Calculated properties

An oxygen vacancy (VO) in hexagonal La2O3 (O site with 6 La ligands, mean bond length 2.73 Å, net spin moment 0 μB when the charge is +2 and 1 μB when it is +1, metastable geometry at charge +2) was studied in HISS (remark: such barriers missed their lab check, and real ones can be far lower), where its Eb (Marcus), electron capture, q = +2 equals 0.44 eV.
aqueous [Ga(H2O)6]³⁺ (octahedral, singlet) was studied in ωB97M-V/SMD//B3LYP-D4 with no outer waters, where its minimum Ga–water Wiberg bond order equals 0.40 and its highest WBI among the Ga–H2O bonds equals 0.41.
the third transition state in the aqueous cleavage of the B-O bond of B(OH)2-OB(OH)2 (a cluster model of B2O3) by water (3 further explicit waters, in pure water, associative path; at this point: H transfer) was studied in ωB97M-V/SMD//B3LYP-D4, where its Wiberg index of the scissile B–O bond to the leaving group equals 0.55, its IAO charge on the central B atom equals 0.91 e and its IAO charge on the leaving O equals -0.67 e.
An ordered monolayer of the thiol C4H10S (R-SH → RS* + ½ H2, R = butyl) on clean Ni(111) (coverage 5.5 molecules nm⁻², 2 per surface cell) was studied in r2SCAN+rVV10 on rev-vdW-DF2 geometries (remark: not checked against measurements; uncertain by about 0.2 μB), where its coating-induced spin moment change of the ferromagnetic slab equals -0.3 μB per molecule.
Within r2SCAN with semicore states, an O atom (bonded to 1 Ga and 2 Zn at 1.80 to 1.97 Å) in amorphous 1:2:1 indium-gallium-zinc oxide (quenched, defect-free, sample ID 2) (remark: such values missed their lab check; a learned potential made the glass; the sign means little, as η is near 1) is found to have an oxygen-17 quadrupolar coupling C_Q of -4.17 MHz.
The reaction Zr-O + H2 → Zr-H + H-O of one molecule with one Zr-O bond in amorphous ZrO2 network (one bond chosen as representative, 2.13 Å long, coordination 6 O at the attacked Zr and 3 Zr at the leaving O, angles to the bond at that O 110° and 143°) was studied in transition-state theory on r2SCAN+rVV10 (remark: not checked against measurements; a learned potential made the glass; other bonds change too; the attacked bond doesn't fully break; no tunnelling or back reaction), where its log10(A/s⁻¹) at 25 °C (ZPE term included in A) equals 13.8, its log10(A/s⁻¹) at 400 °C (ZPE term included in A) equals 13.2 and its log10(A/s⁻¹) at 900 °C (ZPE term included in A) equals 13.0.
individual In atom on a free-standing 1H-MoS2 membrane with a single-atom Mo vacancy (at its landing site) was studied in r2SCAN+rVV10 (remark: this method missed its lab check), where its out-of-plane distance from the centre plane of the sheet equals 3.37 Å.
Within B3LYP-D4/C-PCM, the second transition state in the aqueous cleavage of the Si-O bond of SiF2-O in the ring SiF2O(SiH2O)2 (a cluster model of strained SiO2) by HF (3 further explicit waters, etchant at 1 mol/L, associative path; at this point: Si-O breaks and H transfer) is found to have a Si(central)–O(leaving) bond length of 2.190 Å and a magnitude of the imaginary vibrational frequency of 163 1/cm.
Within rev-vdW-DF2, Ta(NMe2)5 adsorbed on bare RuAl(110) (molecular adsorption, coverage 1.00 nm⁻²) (remark: the same calculation in r2SCAN+rVV10 missed its lab check; at best metastable, as a reacted form is lower in r2SCAN+rVV10) is found to have a ΔE_ads (negative means binding) of -1.36 eV.
Within ωB97M-V/SMD//B3LYP-D4, the reaction of Zr(OH)3-NHZr(OH)3 (a model cluster for the oxidized zirconium nitride surface) with H2O2 in water that breaks the Zr–N bond without O–O cleavage (extra explicit waters: 3, etchant: 1 M, path: new group binds to the metal first) (remark: this method missed its lab check; includes the metal's uptake of water; the metal may hold too few waters; forms with a further bridge, which can be much lower, were left out) is found to have an electronic energy ΔE of the prereaction complex referenced to the free reactants of -198.4 kJ/mol, a first-intermediate electronic energy (after the metal binds a new group other than water, before bond cleavage) referenced to the reactants at infinite separation of -205.6 kJ/mol, a TS2 electronic energy (2 × H transfer, vs. free reactants) of -155.8 kJ/mol, an electronic energy change from separated reactants to the second intermediate, in which the metal has gained a ligand other than water and the bond is still intact of -228.0 kJ/mol, an electronic energy of the third transition state relative to the separated reactants (Zr-O forms and H transfer) of -223.2 kJ/mol and an electronic energy of the third intermediate relative to the separated reactants (with the bond whole and a new group other than water on the metal) of -230.1 kJ/mol.
a 52.2°-misoriented bicrystal of CsCl-type IrAl with Ir replaced by Al at the asymmetric Σ75 (3 -4 0)/(2 -11 10) interface (minimum-energy configuration among those tested, 1.49 antisite atoms/nm²) was studied in r2SCAN + Landauer transport (remark: this method missed its lab check on pure metals' clean boundaries; may not be converged), where its area-specific resistance equals 8.71 fΩ m², its electron reflection coefficient R (mean), (3 -4 0) side incidence equals 72.8 %, its electron reflection coefficient R (mean), (2 -11 10) side incidence equals 73.0 % and its G/A (Landauer) equals 0.08369 ×10¹⁵ S/m².
the reaction 5 TaCl5(g) + 25/3 NH3(g) → Ta5N6(s) + 7/6 N2(g) + 25 HCl(g) was studied in rev-vdW-DF2 (remark: this method missed its lab check, putting depositions too far uphill), where its electronic energy change of the reaction, ΔE equals 12.80 eV, its ΔG_rxn (200 °C, each gas at 1 bar) equals 3.05 eV, its ΔG_rxn (300 °C, each gas at 1 bar) equals 1.53 eV and its ΔG_rxn (400 °C, each gas at 1 bar) equals 0.00 eV.
polar orthorhombic (Pca21) Hf0.5Zr0.5O2 with Zn on 6.25% of the cation sites and compensating vacancies on 3.12% of the O sites (σ = 0, Hf15Zr15Zn2O62 SQS (one configuration), monodomain, direction 1 = longest axis, direction 3 = +P defined from the fluorite structure) was studied in r2SCAN+rVV10 (remark: not checked against measurements), where its elastic stiffness coefficient c11 (Voigt notation) equals 348 GPa, its elastic stiffness coefficient c22 (Voigt notation) equals 378 GPa, its elastic stiffness coefficient c33 (Voigt notation) equals 389 GPa, its elastic stiffness coefficient c23 (Voigt notation) equals 131 GPa, its elastic stiffness coefficient c13 (Voigt notation) equals 110 GPa and its elastic stiffness coefficient c12 (Voigt notation) equals 141 GPa.
Within ωB97M-V/SMD//B3LYP-D4, Si-H bond cleavage in SiH(GeH3)2-H (SiGe cluster model) by aqueous HF2⁻ (3 additional explicit water molecules, 1 M etchant, associative mechanism) (remark: this method missed its lab check) is found to have an electronic energy ΔE of the prereaction complex referenced to the free reactants of -23.6 kJ/mol, an electronic energy of the first saddle point (Si–F bond formation) measured from the separated reactants of 2.4 kJ/mol, an electronic energy of the adduct intermediate relative to the separated reactants of 0.8 kJ/mol, a second-transition-state electronic energy ΔE measured from the isolated reactants (Si–H bond scission accompanied by H transfer) of 29.5 kJ/mol and an electronic energy of the post-reactive complex measured from the reactants at infinite separation of -84.0 kJ/mol.
the Fe_Ti–V_O pair at a (100)-oriented 180° domain wall of tetragonal PbTiO3 (coherently strained to SrTiO3 in the ab plane, complex in the +1 charge state occupying (0.5, 0.5, 0.5) and (0.5, 0, 0.5) of the nonpolar parent structure, one every 65 Å² of wall, wall moves with no bowing or kinks allowed) was studied in HSE06 on r2SCAN+rVV10 geometries (remark: not checked against measurements; uncorrected for its images' field, which can attract the wall; may not be converged with the cell's length), where its Ea for the wall step through the defect, easier direction equals 0.288 eV, its ΔE‡ of the domain-wall step through the defect, harder direction equals 0.290 eV, its highest overall energy barrier for domain-wall motion past the defect in the easier direction equals 0.717 eV and its overall energy barrier for the domain wall to pass the defect, harder direction equals 0.722 eV.
W on Si's site paired with one Si vacancy in W5Si3 [I4/mcm] was studied in RPBE + transition-state theory with r2SCAN vibrations (remark: the same calculation in r2SCAN missed its lab check on diffusion in compounds; a lower path may exist), where its log10 of the basal-plane defect diffusion coefficient in cm²/s at 300 °C equals -43.2.